Computed values

DFT-r2SCAN predicts that Hf2Co (space group Fd-3m) has a reflectance (450 nm) of 54 %, a reflectance (550 nm) of 54 %, a reflectance (633 nm) of 55 % and a reflectance (650 nm) of 54 %.
r2SCAN+U predicts that Br₂Cs₂MnO₆V₂ (space group #35) has a distance to the next valence band of its spin of 0.20 eV.
DFT-r2SCAN gives RhTa₃ (space group #223) a states at the Fermi level per eV per atom of its element (Ta 5d) of 0.34 and a states at the Fermi level per eV per atom of its element (Rh 4d) of 0.27.
DFT-r2SCAN gives Bi₂Hf₂PdRu (space group #122) a hole mass (in the ab plane) of 0.46 m_e and a hole mass (along c) of 0.44 m_e.
DFT-r2SCAN gives Ag₂F₉Rb₃Sr (space group #12) a volume of 18 Å³/atom.
r2SCAN+rVV10 gives Ba₂MnSe₅Zr (space group #36) a quadrupole coupling size (Zr) of 33.3 MHz and a highest NQR line (Zr) of 9.75 MHz.
DFT-r2SCAN gives Mg₂Pd₈V (space group #12) an electrons per atom (filled shells, V 3d) of 3.6, a band centre from the Fermi level (filled shells, V 3d) of -1.88 eV, an electrons per atom (filled shells, Pd 4d) of 9.4 and a band centre from the Fermi level (filled shells, Pd 4d) of -2.77 eV.
DFT-r2SCAN gives FePt2Cu (space group R-3m) a mean interband ε2 from 800 to 2500 nm of 37.
DFT-r2SCAN gives FeTiV (space group #38) a largest spin moment within a sphere of 2.15 μB.
r2SCAN+rVV10 gives Li₄Sm₃TbTe₈ (space group #166) a nearest neighbours (Li–Te) of 3.04 Å, a nearest neighbours (Tb–Te) of 3.09 Å and a nearest neighbours (Sm–Te) of 3.12 Å.
r2SCAN+rVV10 gives Ge₂La₆S₃Se (space group #12) an electrons per atom (filled shells, La 5d) of 2.0, an electrons per atom (filled shells, La 4f) of 0.2, a band centre from the Fermi level (filled shells, La 4f) of -2.12 eV, an electrons per atom (filled shells, Ge 4s) of 1.3, a band centre from the Fermi level (filled shells, Ge 4s) of -7.56 eV and an electrons per atom (filled shells, Ge 4p) of 3.0.
r2SCAN+rVV10 predicts that As₂BCs₃ (space group #15) has a hole mass (at 19° from c) of 2.2 m_e, a hole mass (along b) of 3.8 m_e and a hole mass (at 19° from the normal to the bc plane) of 4.4 m_e.